DD-r2SCAN run on 4H-SiC, Mo_{i}, M_tot = 2 μ_B at q = +2, M_tot = 1 μ_B at q = +1 (remark: the spin is unsure) finished: ΔQ (+2/+1) = 0.62 amu^½ Å, maximum atomic displacement between charge states +2 and +1 = 0.04 Å
DFT (r2SCAN) run on monoclinic HfO2 (space group P21/c), P on Hf's site, net spin 0 μB at charge +1 and 1 μB at charge 0, in a metastable form at charge +1 (remark: one charge is never the lowest (negative U)) finished: ΔQ (+1/0) = 6.46 amu^½ Å, maximum atomic displacement between charge states +1 and 0 = 0.78 Å
HISS run on alpha-quartz SiO2, Ga_{Si}, M_tot = 1 μ_B at q = 0, M_tot = 0 μ_B at q = -1 finished: ΔQ (0/-1) = 2.79 amu^½ Å, maximum atomic displacement between charge states 0 and -1 = 0.23 Å
HISS run on Si, Se_{Si}, M_tot = 0 μ_B at q = +2, M_tot = 1 μ_B at q = +1 finished: ΔQ (+2/+1) = 0.41 amu^½ Å, maximum atomic displacement between charge states +2 and +1 = 0.02 Å
HISS run on alpha-Al2O3 (space group R-3c), interstitial Rh, net spin 0 μB at charge +3 and 1 μB at charge +2, in a metastable form at charge +3 finished: ΔQ (+3/+2) = 1.47 amu^½ Å, maximum atomic displacement between charge states +3 and +2 = 0.18 Å
DFT (r2SCAN) run on beta-Si3N4, N_{i}, total magnetic moment 1 μB for q = 0 and 0 μB for q = -1, metastable configuration at q = -1 finished: ΔQ (0/-1) = 1.13 amu^½ Å, maximum atomic displacement between charge states 0 and -1 = 0.14 Å